{"formula": "Co3Ga4", "sg": "I-4m2", "xc": "r²SCAN", "maximum local magnetic moment [μB]": 0.77, "saturation magnetization [T]": 0.00, "Fermi-level spin polarization magnitude [%]": 0.00}
{"formula": "NaSc6N2", "sg": "P-3m1", "xc": "r²SCAN", "remark": "the magnetic order is undecided", "maximum local magnetic moment [μB]": 0.48, "saturation magnetization [T]": 0.10, "Fermi-level spin polarization magnitude [%]": 19, "E(lowest non-FM order) − E(FM) [meV per magnetic atom]": -4}
{"formula": "TlCu31O48", "sg": "R3", "xc": "r²SCAN+U", "maximum local magnetic moment [μB]": 0.90, "saturation magnetization [T]": 0.03}
{"formula": "LiIr2O4", "sg": "P2/m", "xc": "r²SCAN", "remark": "the magnetic order is undecided", "maximum local magnetic moment [μB]": 0.14, "saturation magnetization [T]": 0.00, "Fermi-level spin polarization magnitude [%]": 0.00, "E(lowest non-FM order) − E(FM) [meV per magnetic atom]": -3}